DFT results

[ωB97X-D3(BJ)] gaseous NbH5, name: niobium pentahydride: shortest centre–ligand Nb–H bond distance = 1.731 angstrom, longest centre–ligand distance r_max(Nb–H) = 1.778 angstrom, smallest angle subtended at niobium by two bonded hydrogen atoms = 74 degrees, ∠(H–Nb–H)_max = 121 degrees